Simulation summary

crystal & system & functional & remark & result \\
\hline
bare, unpassivated (001) surface of the monoclinic polymorph of HfO2 & O atom (bonded to C, and to Hf of the surface) of intact adsorbed Mo(CO)6, 0.95 nm⁻² coverage & HSE06 ΔSCF on r²SCAN+rVV10 geometries & its lab check passed, but had no case like this; the surface is metastable, as it has a lower form; a bond of the surface opens & core-level O 1s binding energy (from the vacuum level of the adsorbate-free surface, calibrated to one measured line) 538.48 eV; core-level O 1s binding-energy shift (relative to the substrate's own line) 2.44 eV \\
hydroxylated MgO(111) (13.1 bridging OH/nm²) & surface O atom (bonded to 2 H and 3 Mg; donating an H bond to F, donating an H bond to O; 0.2 Å above the adsorbate-free surface's top heavy atom) beside intact adsorbed WF6, 1.09 nm⁻² coverage & HSE06 ΔSCF on r²SCAN+rVV10 geometries & its lab check passed, but had no case like this; at best metastable, as a reacted form is lower; a bond of the surface opens & core-level O 1s binding energy (from the vacuum level of the adsorbate-free surface, calibrated to one measured line) 536.26 eV; core-level O 1s binding-energy shift (relative to the substrate's own line) 4.17 eV \\
bare, unpassivated (-111) surface of the monoclinic polymorph of ZrO2 & O atom (bonded to 2 O, and to Zr of the surface) of intact adsorbed O3, 0.75 nm⁻² coverage & PBEsol ΔSCF on r²SCAN+rVV10 geometries & its lab check passed, but had no case like this; less sure, as electrons probably drifted into a level that the hole pulls down & core-level O 1s binding energy (from the vacuum level of the adsorbate-free surface, calibrated to one measured line) 540.14 eV; core-level O 1s binding-energy shift (relative to the substrate's own line) 4.80 eV \\
(2×2)-O_fcc/Ir(111) at θ_O = 0.25 & surface O atom (bonded to 2 Ir, and to C of the adsorbate; 0.4 Å above the adsorbate-free surface's top heavy atom) beside intact adsorbed CpH, 0.98 nm⁻² coverage & RPBE ΔSCF on r²SCAN+rVV10 geometries & its lab check passed, but had no case like this; a bond of the surface opens & core-level O 1s binding energy (from the Fermi level, calibrated to one measured line) 530.51 eV \\
a-Al2O3 with OH coverage of 7.2 nm⁻² & O atom (bonded to C and Hf, and to Al of the surface) of intact adsorbed Hf(MeCp)2Me(OMe), 0.45 nm⁻² coverage & r²SCAN ΔSCF on r²SCAN+rVV10 geometries & its lab check passed, but had no case like this; one small patch, and a learned potential made the glass; the surface is metastable, as it has a lower form; a bond of the surface opens & core-level O 1s binding energy (from the vacuum level of the adsorbate-free surface, calibrated to one measured line) 536.74 eV; core-level O 1s binding-energy shift (relative to the substrate's own line) 0.71 eV; initial-state part of the O 1s shift (relative to the substrate's own line) 0.52 eV; final-state (screening) part of the O 1s shift (relative to the substrate's own line) 0.19 eV \\
distorted form of the adsorbate-free c-TaN(100) surface & O atom (bonded to C, and to Ta of the surface) of intact adsorbed acetone, 0.65 nm⁻² coverage & r²SCAN ΔSCF on r²SCAN+rVV10 geometries & its lab check passed, but had no case like this; the thin slab distorts; the surface is metastable, as it has a lower form; the slab is probably too thin, so it may be 0.4 eV off & core-level O 1s binding energy (from the Fermi level, calibrated to one measured line) 530.66 eV \\
Si0.5Ge0.5(100)-(2×1):H with one H per dimer atom & O atom (in C9H21O3Ti; bonded to C and Ti; one of 3 alike) of the adsorbed product of the step Si-H* + Ti(OiPr)4 → Si-Ti(OiPr)3* + iPrOH, 0.82 nm⁻² coverage & PBEsol ΔSCF on r²SCAN+rVV10 geometries & its lab check passed, but had no case like this; one random arrangement of the alloy; the product may have lower forms & core-level O 1s binding energy (from the vacuum level of the adsorbate-free surface, calibrated to one measured line) 536.19 eV \\
hydroxylated hexagonal La2O3(0001) surface at a coverage of 10.0 OH nm⁻² & surface O atom (bonded to 5 La; 3.4 Å below the adsorbate-free surface's top heavy atom) beside the adsorbed product of the step O-H* + O-AlMe2* → (O)2AlMe* + CH4 (earlier: AlMe3 monomer binds at O-H and loses Me as CH4), 0.83 nm⁻² coverage & PBEsol ΔSCF on r²SCAN+rVV10 geometries & its lab check passed, but had no case like this; one of several forms of this termination; the surface is metastable, as it has a lower form; the product may have lower forms; a little less sure, as it converged slowly & core-level O 1s binding energy (from the vacuum level of the adsorbate-free surface, calibrated to one measured line) 531.89 eV \\
β-Si3N4(0001) with 6.0 NH2 and 6.0 NH per nm² & O atom (in a molecule with no bond to the surface; bonded to H and C; accepting an H bond from N, donating an H bond to N) of intact adsorbed tBuCOOH, coverage 0.67 per nm² & r²SCAN ΔSCF on r²SCAN+rVV10 geometries & its lab check passed, but had no case like this & core-level O 1s binding energy (from the vacuum level of the adsorbate-free surface, calibrated to one measured line) 536.63 eV \\
a-Ta2O5 between two TiN(001) contacts (5.2 extra O/nm²) & added O atom (bonded to 2 Ti at 1.81 to 1.82 Å with an angle of 102°; 1.8 Å into the amorphous Ta2O5 from the electrode's outer plane) at interstitial O (1.8 Å into the amorphous Ta2O5 from the electrode's outer plane) in a stack & PBEsol ΔSCF on r²SCAN geometries & atoms' shifts narrowly missed their lab check; one small model of the interface; includes a wider rearrangement of the stack; atoms move off their sites; the oxide's binding energies are probably too high & core-level O 1s binding energy (from the Fermi level, calibrated to one measured line) 529.56 eV \\
Ge(100)-(2×1):H,OH with one of each on every dimer and all OH along the same edge of the row & O atom (bonded to 2 Ge of the surface) of reacted O3 (split into O (on Ge) and O2 (on Ge)), 0.78 nm⁻² coverage & HSE06 ΔSCF on r²SCAN+rVV10 geometries & other products may be lower & core-level O 1s binding energy (from the vacuum level of the adsorbate-free surface, calibrated to one measured line) 535.02 eV \\
bare C54-TiSi2(001) & O atom (bonded to C, and to Ti of the surface) of intact adsorbed Mo(CO)6, coverage 0.64 per nm² & PBEsol ΔSCF on r²SCAN+rVV10 geometries & its lab check passed, but had no case like this; the thin slab distorts; the surface is metastable, as it has a lower form; at best metastable, as a reacted form is lower & core-level O 1s binding energy (from the Fermi level, calibrated to one measured line) 532.43 eV \\
adsorbate-free Cu (111) facet & O atom (in CO; bonded to C) of the adsorbed product of the step Ni(CO)4 → Ni(CO)3* + CO*, 1.14 nm⁻² coverage & r²SCAN ΔSCF on r²SCAN+rVV10 geometries & its lab check passed, but had no case like this; the product may have lower forms & core-level O 1s binding energy (from the Fermi level, calibrated to one measured line) 531.32 eV \\
hydroxyl-terminated wurtzite ZnO(0001) with bridging OH at a surface density of 5.6 nm⁻² & O atom (in ClHOSn; bonded to H and Sn, and to Zn of the surface; donating an H bond to O) of the adsorbed product of the step O-SnCl3* + H2O → O-SnCl2(OH)* + HCl (earlier: SnCl4 binds at O-H and loses Cl as HCl), 0.92 nm⁻² coverage & PBEsol ΔSCF on r²SCAN+rVV10 geometries & its lab check passed, but had no case like this; the slab has an unscreened polarization field; the slab's own field lowers the top's lines by roughly 0.2 eV against the substrate's; the product may have lower forms & core-level O 1s binding energy (from the vacuum level of the adsorbate-free surface, calibrated to one measured line) 534.46 eV; core-level O 1s binding-energy shift (relative to the substrate's own line) 0.94 eV \\
bare Mo(110) & O atom (bonded to N, and to Mo of the surface) of intact adsorbed Co(CO)3(NO), coverage 0.89 per nm² & r²SCAN ΔSCF on r²SCAN+rVV10 geometries & its lab check passed, but had no case like this & core-level O 1s binding energy (from the Fermi level, calibrated to one measured line) 530.52 eV \\
amorphous SiO2 layer between (110)-oriented tungsten electrodes with an additional 1.8 oxygen atoms per square nanometre & O atom (bonded to 2 Si at 1.61 to 1.67 Å with an angle of 126°; 2.4 Å from the defect's centre; 3.4 Å into the amorphous SiO2 from the electrode's outer plane) at an O vacancy (1.7 Å into the amorphous SiO2 from the electrode's outer plane) in a stack & r²SCAN ΔSCF & atoms' shifts narrowly missed their lab check; one small model of the interface; the stack has a lower, rebuilt form; the oxide's binding energies are probably too high & core-level O 1s binding energy (from the Fermi level, calibrated to one measured line) 531.91 eV \\